DFT results

compound & symmetry & functional & remark & mean Fermi speed [10⁵ m/s] \\
\hline
hcp Pd & P63/mmc & DFT-r2SCAN & doubtful & 2.363 \\